{"compound": "ZnThN2", "space_group": "Pnma", "method": "r²SCAN", "bulk modulus [GPa]": 169}
{"compound": "LiAg2VS4", "space_group": "I-4", "method": "r2SCAN+rVV10", "bulk modulus [GPa]": 51}
{"compound": "Co3AsO8", "space_group": "C2/m", "method": "r2SCAN+U", "bulk modulus [GPa]": 127}
{"compound": "Na2Mg4GaAlTe8", "space_group": "P1", "method": "r2SCAN+rVV10", "bulk modulus [GPa]": 34}
{"compound": "MoTeF12", "space_group": "P21/m", "method": "r2SCAN+rVV10", "bulk modulus [GPa]": 14}
{"compound": "Sr2LaSc4Sb4S3", "space_group": "I4/mmm", "method": "r²SCAN", "bulk modulus [GPa]": 64}
{"compound": "Ac7ZnGa3ThN12", "space_group": "P-1", "method": "r2SCAN+rVV10", "bulk modulus [GPa]": 126}
{"compound": "Ba3Cu2O5", "space_group": "Immm", "method": "r²SCAN", "bulk modulus [GPa]": 98}
{"compound": "KCuIn2S4", "space_group": "I-42m", "method": "r2SCAN+rVV10", "bulk modulus [GPa]": 54}
{"compound": "hollandite TiO2", "space_group": "I4/m", "method": "r2SCAN+U", "bulk modulus [GPa]": 116, "expt.": "TiO2 (rutile, P42/mnm): bulk modulus 216 GPa (298 K)"}
{"compound": "Ga7As3O18", "space_group": "P-1", "method": "r2SCAN+rVV10", "bulk modulus [GPa]": 140}
{"compound": "AgCu2SbS4", "space_group": "I-42m", "method": "r2SCAN+rVV10", "bulk modulus [GPa]": 73}